r²SCAN+rVV10 run on monoclinic ZnAl2I8 [C2/m] finished: mean net atomic charge of Zn from Bader analysis = 0.90 e, mean net atomic charge of Al from Bader analysis = 2.19 e, mean net atomic charge of I from Bader analysis = -0.66 e
r²SCAN+rVV10 run on monoclinic NiPdTe4 [P2/m] finished: dNN(Ni–Te) = 2.58 Å, dNN(Pd–Te) = 2.70 Å
r²SCAN+rVV10 run on rhombohedral Y2Te3 [R-3m] finished: convex hull distance ΔE_hull = 74 meV atom⁻¹, energy of cohesion = 4.85 eV atom⁻¹, D_calc = 5.39 g/cm^3, formation energy with SOC = -1.602 eV atom⁻¹
r²SCAN run on cubic Na8VAs4 [Fd-3m] finished: Bader volume averaged over Na sites = 11.2 Å³, Bader volume averaged over V sites = 12.7 Å³, Bader volume averaged over As sites = 53.5 Å³
HSE06 run on tetragonal CaF2 [P42/mnm] finished: computed energy band gap = 8.98 eV; vs experiment: CaF2 (Fm-3m): band gap 12.0 eV (approximate value)
r²SCAN run on tetragonal Zr5Zn2Bi [I4/mcm] finished: N_4d(EF) of Zr in states/(eV·Zr atom) = 0.86, N_3d(EF) of Zn in states/(eV·Zn atom) = 0.017, N_6s(EF) of Bi in states/(eV·Bi atom) = 0.012, N_6p(EF) of Bi in states/(eV·Bi atom) = 0.070
r²SCAN run on tetragonal Sc2CoGaC [P4/mmm] finished: gallium 4p occupation number per atom = 2.6, Ga 4p-band center vs. EF (occupied states) = -2.21 eV, carbon 2p occupation number per atom = 3.5, C 2p-band center vs. EF (occupied states) = -3.63 eV
r²SCAN run on Sr7CaIr2O12 [R32] finished: mean net atomic charge of Sr from Bader analysis = 1.57 e, mean net atomic charge of Ca from Bader analysis = 1.51 e, mean net atomic charge of Ir from Bader analysis = 1.57 e, mean net atomic charge of O from Bader analysis = -1.31 e